Calculated properties

monoclinic ZrO2, Nb-Ge pair (NbZr–GeZr), charge 0, spin 1/2, about C1 symmetry, nucleus: O with 3 Zr at 2.09 to 2.17 Å, 2.54 Å from the atom with the most spin; DFT-HSE06 (remark: this charge is never the stable one); isotropic ¹⁷O hyperfine constant A_iso -37.1 MHz; anisotropic ¹⁷O hyperfine coupling constant b (A∥ = a + 2b) -5.46 MHz; eQV_zz/h at the ¹⁷O nucleus -1.17 MHz; nuclear quadrupole coupling asymmetry η 0.10; ∫(ρ↑ − ρ↓) dV over the atom's Voronoi cell 0.046 electrons; atomic s spin population ρ_s (PAW sphere) 0.004 electrons
A-La2O3, Ni-on-La substitution (NiLa), charge -1, spin 1, about C3v symmetry, nucleus: O with 1 Ni at 2.03 Å and 3 La at 2.41 to 2.48 Å, 2.03 Å from the atom with the most spin, mean of 3 alike; DFT-HSE06; isotropic ¹⁷O hyperfine constant A_iso -8.69 MHz; anisotropic ¹⁷O hyperfine coupling constant b (A∥ = a + 2b) -2.27 MHz; eQV_zz/h at the ¹⁷O nucleus -2.50 MHz; nuclear quadrupole coupling asymmetry η 0.19; ∫(ρ↑ − ρ↓) dV over the atom's Voronoi cell 0.041 electrons; atomic s spin population ρ_s (PAW sphere) 0.002 electrons
HfZrO4 (Pc), vacancy-Ga pair (VO–GaHf), polar orthorhombic phase, Hf and Zr in alternate (001) planes, charge -2, spin 1/2, on the O site with 2 Hf and 1 Zr at a mean 2.11 Å, about C1 symmetry, nucleus: O with 1 Hf at 2.02 Å and 2 Zr at 2.03 to 2.11 Å, 5.68 Å from the atom with the most spin; DD-PBE0 on HSE06 geometries; isotropic ¹⁷O hyperfine constant A_iso -11.6 MHz; anisotropic ¹⁷O hyperfine coupling constant b (A∥ = a + 2b) -1.37 MHz; eQV_zz/h at the ¹⁷O nucleus -0.94 MHz; ∫(ρ↑ − ρ↓) dV over the atom's Voronoi cell 0.020 electrons
ferroelectric orthorhombic HfO2, Y-Sr pair (YHf–SrHf), charge 0, spin 1/2, about C1 symmetry, nucleus: O with 2 Hf at 2.10 to 2.12 Å, 1 O at 2.33 Å and 1 Sr at 2.47 Å, with the most spin; r2SCAN on HSE06 geometries (remark: a lower, rearranged state exists; the electron may be partly the host's own; in a test radical the isotropic part was over 25% off the all-electron value); isotropic ¹⁷O hyperfine constant A_iso -84.4 MHz; anisotropic ¹⁷O hyperfine coupling constant b (A∥ = a + 2b) -98.5 MHz
anatase TiO2 (I41/amd), Mn on Ti's site, charge 0, spin 3/2, about D2d symmetry, nucleus: O with 1 Mn at 1.90 Å and 2 Ti at 1.93 to 1.99 Å, 1.9 Å from the atom with the most spin, mean of 4 alike; DD-PBE0 on HSE06 geometries; isotropic ¹⁷O hyperfine constant A_iso 0.26 MHz; anisotropic ¹⁷O hyperfine coupling constant b (A∥ = a + 2b) 2.58 MHz; eQV_zz/h at the ¹⁷O nucleus -3.79 MHz; ∫(ρ↑ − ρ↓) dV over the atom's Voronoi cell 0.018 electrons
θ-Al2O3 (C2/m), Mg-on-Al substitution (MgAl), charge 0, spin 1/2, on the Al site with 6 O at a mean 1.93 Å, about C1 symmetry, nucleus: O with 3 Al at 1.76 to 1.90 Å, 2.94 Å from the atom with the most spin; r2SCAN on HSE06 geometries (remark: HSE06, which gave the structure, may spread the hole too far; in a test radical the isotropic part was over 25% off the all-electron value); isotropic ¹⁷O hyperfine constant A_iso -8.70 MHz; anisotropic ¹⁷O hyperfine coupling constant b (A∥ = a + 2b) -8.74 MHz
MgO, vacancy-Al pair (VMg–AlMg), charge +1, spin 1, about C2v symmetry, nucleus: O with 6 Mg at 2.08 to 2.16 Å, 2.93 Å from the atom with the most spin, mean of 4 alike; PBEsol on HSE06 geometries; isotropic ¹⁷O hyperfine constant A_iso -0.61 MHz; anisotropic ¹⁷O hyperfine coupling constant b (A∥ = a + 2b) -3.14 MHz; eQV_zz/h at the ¹⁷O nucleus -0.72 MHz; ∫(ρ↑ − ρ↓) dV over the atom's Voronoi cell 0.040 electrons
β-Ga2O3 (C2/m), N on O's site next to Sn on Ga's site, charge +1, spin 1/2, on the Ga site with 6 O at a mean 2.00 Å and the O site with 3 Ga at a mean 1.87 Å, about Cs symmetry, nucleus: O with 3 Ga at 1.82 to 1.95 Å, 2.93 Å from the atom with the most spin, mean of 2 alike; DD-PBE0 on HSE06 geometries; isotropic ¹⁷O hyperfine constant A_iso -1.26 MHz; anisotropic ¹⁷O hyperfine coupling constant b (A∥ = a + 2b) -2.34 MHz; eQV_zz/h at the ¹⁷O nucleus 5.24 MHz; ∫(ρ↑ − ρ↓) dV over the atom's Voronoi cell 0.011 electrons
alpha-quartz GeO2 (P3121), Hf on Ge's site next to N on O's site, charge +1, spin 1, about C1 symmetry, nucleus: O with 1 Ge at 1.73 Å and 1 Hf at 1.92 Å, 2.82 Å from the atom with the most spin; PBEsol on HSE06 geometries; isotropic ¹⁷O hyperfine constant A_iso -4.56 MHz; anisotropic ¹⁷O hyperfine coupling constant b (A∥ = a + 2b) -2.90 MHz; eQV_zz/h at the ¹⁷O nucleus -4.65 MHz; ∫(ρ↑ − ρ↓) dV over the atom's Voronoi cell 0.036 electrons
HfSiO4 (I41/amd), Mn on Hf's site, charge +2, spin 5/2, about Cs symmetry, nucleus: O with 1 Si at 1.72 Å and 1 Mn at 2.07 Å, 2.07 Å from the atom with the most spin; DFT-HSE06; isotropic ¹⁷O hyperfine constant A_iso -28.7 MHz; anisotropic ¹⁷O hyperfine coupling constant b (A∥ = a + 2b) 10.0 MHz; ∫(ρ↑ − ρ↓) dV over the atom's Voronoi cell 0.610 electrons; atomic s spin population ρ_s (PAW sphere) 0.021 electrons; PAW-sphere p spin population of the atom 0.519 electrons
wurtzite ZnO (P63mc), Ag on Zn's site next to N on O's site, charge +2, spin 1, about Cs symmetry, nucleus: O with 1 N at 1.26 Å and 2 Zn at 2.11 Å, 1.26 Å from the atom with the most spin; DFT-HSE06; isotropic ¹⁷O hyperfine constant A_iso -24.1 MHz; anisotropic ¹⁷O hyperfine coupling constant b (A∥ = a + 2b) 22.7 MHz; eQV_zz/h at the ¹⁷O nucleus -7.91 MHz; nuclear quadrupole coupling asymmetry η 0.29; ∫(ρ↑ − ρ↓) dV over the atom's Voronoi cell 0.483 electrons; atomic s spin population ρ_s (PAW sphere) 0.008 electrons
quartz (SiO2) (P3221), S-Ga pair (SO–GaSi), charge +2, spin 1/2, about C1 symmetry, nucleus: O with 1 Si at 1.62 Å and 1 Ga at 1.75 Å, 2.78 Å from the atom with the most spin; PBEsol on HSE06 geometries; isotropic ¹⁷O hyperfine constant A_iso -18.3 MHz; anisotropic ¹⁷O hyperfine coupling constant b (A∥ = a + 2b) -8.02 MHz; eQV_zz/h at the ¹⁷O nucleus -5.77 MHz; ∫(ρ↑ − ρ↓) dV over the atom's Voronoi cell 0.055 electrons
rutile SnO2, Sb-N pair (SbSn–NO), charge +1, spin 1/2, about Cs symmetry, nucleus: O with 1 Sb at 2.01 Å and 2 Sn at 2.09 to 2.13 Å, 2.62 Å from the atom with the most spin; DD-PBE0 on HSE06 geometries; isotropic ¹⁷O hyperfine constant A_iso 5.29 MHz; anisotropic ¹⁷O hyperfine coupling constant b (A∥ = a + 2b) -1.40 MHz; eQV_zz/h at the ¹⁷O nucleus 6.80 MHz; ∫(ρ↑ − ρ↓) dV over the atom's Voronoi cell -0.001 electrons